DFT results

crystal & space group & system & theory & result \\
\hline
monoclinic K₂NaLiPbO₄ & Cm, monoclinic & - & HSE06 & calculated VBM–CBM gap 2.68 eV \\
rhombohedral Ag₃TaSeTe₃ & R3m, rhombohedral & - & HSE06 & calculated VBM–CBM gap 0.64 eV \\
tetragonal Sr₂NiO₃F & P4/nmm, tetragonal & - & PBEsol & DOS near EF (about ±0.4 eV) 0.314 states/eV per atom; spin polarisation in the vicinity of the Fermi level 19.72 %; Voigt–Reuss–Hill shear modulus 53.61 GPa; Young's modulus E in the Hill approximation 139.0 GPa; elastic stiffness coefficient c11 197.2 GPa; elastic stiffness coefficient c12 82.41 GPa \\
trigonal ordered WVS₀.₅Te₃.₅ & P3m1, trigonal & (0001)-plane biaxial strain: +2%, cell clamped out of plane & HSE06 & calculated VBM–CBM gap 0.00 eV \\